Simulation summary

| Compound | Case | Method | Remark | ⁶⁹Ga isotropic hyperfine coupling [MHz] | Axial hyperfine coupling constant b of ⁶⁹Ga (with A∥ = a + 2b) [MHz] |
|---|---|---|---|---|---|
| GaN | complex formed by a substitutional Fe impurity at the Ga site and a substitutional Ge impurity at the Ga site, charge 0, spin 2, about C1 symmetry, nucleus: Ga with 4 N at 1.92 to 1.96 Å, 3.15 Å from the atom with the most spin, the lower in isotropic coupling's size of 2 such | PBEsol on HSE06 geometries | the isotropic part lacks core polarization | 14.1 | 0.90 |